Formula; Functional; Result
I diffusion step in oxygen-deficient amorphous SiO2 (one O vacancy, pathway Si3+–Si3+–O, entry 3, r(Si–Si) = 2.32 Å, θ(Si–O–Si) = 119°); HSE06 (CP2K, on relaxed structures); formation energy relative to the atom in crystalline Si -1.97 eV
sample 3 of the contact of amorphous Ti0.33Si0.67 on silicon with Si replaced by As at plane 4, site 1 (4 Si neighbours); r2SCAN (VASP, unrelaxed, k points: 8); "segregation energy from the bulk -0.36 eV; shift of the electron barrier -0.848 eV"
SiH2 + H3C–SnH3 insertion reaction; ωB97M-V (Psi4); insertion barrier 17.27 kJ/mol
a Σ5(310) grain boundary in W with S for its tight atom; DFT-r2SCAN; "segregation energy per defect -3.45 eV; boundary energy -1.09 J/m²; excess volume 1.08 Å"
chemisorbed O on 1 ML Mo/W(110) after dosing 30 L of O2 at 200 K; kinetic Monte Carlo on BEEF-vdW (Quantum ESPRESSO); oxygen coverage 0.99 ML
As hopping along Si²⁺-O-Si⁴⁺ at a Si(001)/SiO2 interface, model A (across 21: Si-O-Si 148°); DFT-HSE06; "formation energy relative to the atom in crystalline Si 3.00 eV; energy change in the hop 0.470 eV; migration barrier 1.06 eV"
(10-13) grain boundary in Ru with interstitial O at site 1 and substitutional O at the tight site; LDA (SIESTA, on a learned potential's structure, basis: double-ζ polarised, grid ry: 400, mesh ang: 28, reach ang: 12, transmission mesh ang: 130); specific resistance 0.616 fΩ m²
GeH(NH2) + H3C–SiH3 insertion reaction; MP2 (PySCF); singlet-triplet gap of the attacker 190.09 kJ/mol
Si migration along the Si⁰–Si²⁺–O path at the Si(111)/SiO2 interface under -2.0% strain (model A, entry 28, Si–Si = 2.46 Å, ∠Si–O–Si = 136°); r2SCAN (CP2K, relaxed, arrangements: 3); formation energy relative to the atom in crystalline Si 2.48 eV
amorphous Ti0.62(Si,Ge)0.38 contact to Si0.5Ge0.5 with Si replaced by As at film site 4 (sample 2, neighbouring atoms 5 Ti, 1 Ge and 2 Si); DFT-r2SCAN; "volume added by the dopant 6.04 Å³; energy left once the dopant is taken out -0.036 eV; volume change left once the dopant is taken out, in size 1.6 Å³"
sample 3 of the contact of amorphous Ti0.33Si0.67 on silicon with Si replaced by P at plane 2, site 1 (4 Si neighbours); HSE06 (VASP, unrelaxed, k points: 2); "segregation energy from the bulk -0.68 eV; shift of the electron barrier -0.677 eV"
Ga for Si in the film (site 7, with 7 Ti and 3 Si as neighbours) at a contact of amorphous Ti0.50Si0.50 on Si, sample 6; r2SCAN (VASP, unrelaxed, k points: 4); "segregation energy from the bulk -0.64 eV; shift of the electron barrier 0.02 eV"
Si-doped Ir Σ3(111) GB (substitution at the open site, 3-fold cell); LDA (Quantum ESPRESSO, on a learned potential's structure, mesh ang: 32); segregation energy per defect -0.0600 eV
oxygen on a monolayer of Ru on Pt(111), after 300 L of O2 at 600 K; r2SCAN (VASP); "adsorption energy of the last O atoms -2.17 eV; mean O adsorption energy -2.73 eV"
single Pb migration step along the Si⁰–Ge–O linkage (substitutional Ge at the Si³⁺ position) at the interface of SiO2 with (001) silicon, under an applied strain of +2.5% (structural model A, entry 1, 2.39 Å Si–Si bond, 118° Si–O–Si angle); DFT-HSE06; "formation energy relative to the atom in crystalline Si 2.61 eV; energy change in the hop -0.630 eV"
(11-24) grain boundary in ruthenium doped substitutionally with carbon at the site of small local atomic volume; DFT-r2SCAN; "segregation energy per defect -0.755 eV; boundary energy 1.57 J/m²; excess volume 0.411 Å; specific resistance 0.749 fΩ m²"
substitutional boron impurity at the amorphous-Co0.50Si0.50-on-Si contact (sample 1, atomic plane 1, Si site 1, first shell of 3 Co and 2 Si); HSE06 (our DFT code, unrelaxed, k points: 2, spin: True); "segregation energy from the bulk -0.63 eV; shift of the electron barrier 0.04 eV"
sample 2 of the contact of amorphous Pt0.50Si0.50 on silicon with Si replaced by As at plane 2, site 4 (4 Si neighbours); r2SCAN (our DFT code, on VASP's structure, k points: 4, spin orbit: False); "segregation energy from the bulk -0.92 eV; shift of the electron barrier -0.329 eV"
sample 13 of the contact of amorphous Ti0.50Si0.50 on silicon with Si replaced by B at plane 3, site 1 (4 Si neighbours); DFT-r2SCAN; "volume added by the dopant -12.2 Å³; energy left once the dopant is taken out -8e-05 eV; volume change left once the dopant is taken out, in size 0.064 Å³"
substitutional phosphorus impurity at the amorphous-Co0.50Si0.50-on-Si contact (sample 1, atomic plane 2, Si site 2, first shell of 1 Co and 4 Si); r2SCAN (VASP, relaxed, k points: 4); "segregation energy from the bulk -0.78 eV; shift of the electron barrier -0.120 eV; volume added by the dopant -2.20 Å³"
a-Ti0.50(Si,Ge)0.50/Si0.5Ge0.5 (wide contact sample 4, dopant: Se on Ge, plane 4, site 5, NN: 2 Ge, 2 Si); DFT-r2SCAN; "volume added by the dopant 7.87 Å³; energy left once the dopant is taken out -0.00030 eV; volume change left once the dopant is taken out, in size 0.091 Å³"
P hopping along Si⁰-Si³⁺-O at a rough Si(001)/SiO2 interface (entry 2: Si-Si 2.27 Å, Si-O-Si 124°); HSE06 (VASP, on relaxed structures, arrangements: 3); formation energy relative to the atom in crystalline Si 2.96 eV
sulfur impurity occupying silicon site 1 in plane 3, surrounded by 4 Si, at an amorphous Ti0.50Si0.50 contact on silicon (wide sample 7); DFT-r2SCAN; "volume added by the dopant -2.69 Å³; energy left once the dopant is taken out 0.0018 eV; volume change left once the dopant is taken out, in size 0.26 Å³"
Ru(10-15) GB with S_i at site 2; DFT-r2SCAN; "segregation energy per defect -2.06 eV; boundary energy 0.9 J/m²; excess volume 0.494 Å; specific resistance 0.847 fΩ m²"